Calculated properties

Crystal	Symmetry	System	Method	Remark	Result	experimental value
CsI2Cl5	P-1	-	r²SCAN+rVV10	-	density 3.55 g/cm³; energy above competing phases 24 meV/atom; cohesive energy 2.15 eV/atom	-
LiScRhH6	F-43m	-	r²SCAN	-	shear modulus 43 GPa; Young's modulus 108 GPa	-
AcCoC2	P41	temperature: 600, bands: hse06, carriers: electrons, doping: 19	strained cells' levels (r²SCAN, without spin-orbit coupling)	-	electrons' deformation potential 0.9 eV	-
Cd4SnGe2SiAs8	P-4	-	HSE06	-	calculated band gap 0.68 eV	-
HgCdAs2P2	P41	temperature: 300	r²SCAN	-	lattice thermal conductivity along c at 300 K by the Boltzmann equation in r2SCAN 1.29 W/(m K)	-
(131)-oriented NbTcB3 surface	Cmcm	-	r²SCAN	-	work function 4.68 eV	-
SiC	Pbam	-	HSE06	-	formation energy -0.22 eV per atom	SiC (3C, F-43m): formation enthalpy = -62.7 kJ/mol (298 K)
NaNiF5	P212121	(111) surface, no spin	r²SCAN	perhaps lowered by a distortion	surface energy 0.41 J/m²	-
Ca2CuWO6	P-1	temperature: 300	r²SCAN+U	without scattering by spins	lattice thermal conductivity in its best direction at 300 K by the Boltzmann equation in r2SCAN+U 4.06 W/(m K); mean lattice thermal conductivity with one isotope of each element at 300 K by the Boltzmann equation in r2SCAN+U 3.46 W/(m K); lattice thermal conductivity along a at 300 K by the Boltzmann equation in r2SCAN+U 3.21 W/(m K); lattice thermal conductivity along b at 300 K by the Boltzmann equation in r2SCAN+U 2.95 W/(m K); lattice thermal conductivity along c at 300 K by the Boltzmann equation in r2SCAN+U 4.04 W/(m K)	-
ZnSi2As2Te2	P-421m	-	HSE06	-	formation energy -0.16 eV per atom	-
RaTe3	P-421m	temperature: 300	r²SCAN+rVV10	-	lattice thermal conductivity along c at 300 K by the Boltzmann equation in r2SCAN 0.89 W/(m K)	-
(111)-oriented Tl3VSe4 surface	Pnma	-	r²SCAN	-	surface energy 0.14 J/m²	-
LaSn3NbW3O16	P1	-	HSE06	-	calculated band gap 3.61 eV	-
G-La2Si2O7	P21/c	-	r²SCAN	-	shear modulus 41 GPa; Young's modulus 107 GPa	-
BiSbO3	Pnma	-	r²SCAN+D4	-	formation energy -1.39 eV per atom	-
ordered AuCd0.75Zn0.25	P4/mmm	-	r²SCAN	-	volume 18.1 Å³ per atom	-